First-principles data

Formula; Symmetry; System; Method; Remark; Highest zone-center phonon frequency [cm-1]
Al3Au; Pm-3m; -; EAM (force field); without LO-TO splitting; 263
CdSiNSb; P3m1; +1.5% uniaxial strain along [1-100], other dimensions held; MACE-MPA-0 (machine-learned potential); without LO-TO splitting; 783